Crystal & Case & Functional & Remark & Result \\
\hline
otherwise clean Si0.5Ge0.5(001)-2×1, strained to the lattice of Si (−2.0%) & reaction PH* → P* + H* (decomposition of an adsorbed fragment; the group's H moves to a surface Ge atom that is bonded to its site) bridging neighbouring atoms of two dimers in one row (Si and Si), 2.36 nm² cell & r2SCAN+rVV10 & one random arrangement of the alloy; the reference surface relaxed to a lower form & H-Ge distance at the transition state (a bond that the reaction forms) 1.70 Å; P-H distance at the transition state (a bond that the reaction breaks) 2.01 Å; lower bound on the transition state's imaginary frequency 863 cm-1 \\
otherwise bare Ge(001)-(2×1) & reaction PH2* → PH* + H* (decomposition of an adsorbed fragment; the group's H moves to a surface Ge atom that is bonded to its site, and its P atom bonds to a surface Ge atom that is bonded to its site) at neighbouring atoms of two dimers in one row (Ge-PH2 and Ge-H), surface cell area 2.56 nm² & r2SCAN+rVV10 & - & H-Ge distance at the transition state (a bond that the reaction forms) 1.63 Å; P-Ge distance at the transition state (a bond that the reaction forms) 2.66 Å; P-H distance at the transition state (a bond that the reaction breaks) 1.95 Å; lower bound on the transition state's imaginary frequency 583 cm-1 \\